When Ba2MgSi2O7 (P-421m) is calculated with a fit to the RPA's screening (on r2SCAN's bands), the range-separation parameter μ is 1.37 Å⁻¹.
When La3Zn3Ge2SbO14 (P3) is calculated with a fit to the RPA's screening (on r2SCAN's bands), the range-separation parameter μ is 1.40 Å⁻¹.
When HfNaCsTe<sub>3</sub> (C2/c, #15) is calculated with a fit to the RPA's screening (on r2SCAN's bands), the range-separation parameter μ is 1.09 Å⁻¹.
When Al3AsSe3 (Cm) is calculated with a fit to the RPA's screening (on r2SCAN's bands), the range-separation parameter μ is 1.18 Å⁻¹.